Simulation summary

DFT (r2SCAN) run on low-density a-InGaZnO₄ model with ρ = 4.75 g·cm⁻³, O atom (bonded to 2 In and 1 Zn; 3.98 Å from the defect) at an O vacancy holding one H (charge +1; as H on metal; the missing O was bonded to 2 In, 1 Ga and 1 Zn; nearest metals Ga at 2.0 Å, In at 2.0 Å, In at 2.5 Å, Zn at 2.8 Å and Zn at 3.5 Å) (remark: such values missed their lab check; a learned potential made the glass) finished: quadrupole coupling C_Q of ¹⁷O = 5.08 MHz, field-gradient asymmetry η = 0.58
HSE06 on r²SCAN geometries run on amorphous Ga2O3, O atom (bonded to 3 Ga; 2.17 Å from the defect) at an O vacancy holding one H (charge +1; as H on metal; the missing O was bonded to 4 Ga; nearest metals Ga at 1.8 Å, Ga at 2.1 Å, Ga at 2.2 Å, Ga at 2.3 Å and Ga at 3.4 Å) (remark: such values missed their lab check; a learned potential made the glass) finished: quadrupole coupling C_Q of ¹⁷O = 5.23 MHz
r²SCAN with semicore states run on amorphous In-Ga-Zn-O (In:Ga:Zn = 1:1:2), O atom (bonded to 1 Ga and 2 Zn at 1.83 to 1.98 Å), defect-free, quenched sample 2 (remark: such values missed their lab check; a learned potential made the glass) finished: quadrupole coupling C_Q of ¹⁷O = 4.18 MHz
LAK on r²SCAN geometries run on amorphous Ga-Zn oxide (Ga:Zn = 1:2), O atom (bonded to 1 Ga and 3 Zn; 3.95 Å from the defect) at interstitial H (charge -1; as H on metal; nearest metals Zn at 1.6 Å, Zn at 1.8 Å, Ga at 2.8 Å, Ga at 2.9 Å and Ga at 3.1 Å) (remark: such values missed their lab check; a learned potential made the glass; usually not the lowest form at this charge) finished: quadrupole coupling C_Q of ¹⁷O = -2.69 MHz
LAK on r²SCAN geometries run on amorphous In-Ga-Zn oxide (In:Ga:Zn = 4:2:3), O atom (bonded to 1 In, 1 Ga and 1 Zn; 3.24 Å from the defect) at an O vacancy holding one H (charge -1; as H on metal; the missing O was bonded to 1 In, 1 Ga and 1 Zn; nearest metals Zn at 1.8 Å, In at 1.8 Å, In at 2.8 Å, In at 2.9 Å and Ga at 3.1 Å) (remark: such values missed their lab check; a learned potential made the glass; metals trap two of the electrons, and in HSE06 such forms are almost never as stable as charge +1) finished: quadrupole coupling C_Q of ¹⁷O = 3.75 MHz
LAK on r²SCAN geometries run on amorphous In-Ga-Zn-O (In:Ga:Zn = 3:1:1), O atom (bonded to 2 In and 1 Ga at 1.84 to 2.10 Å), defect-free, quenched sample 1 (remark: such values missed their lab check; a learned potential made the glass) finished: quadrupole coupling C_Q of ¹⁷O = 5.05 MHz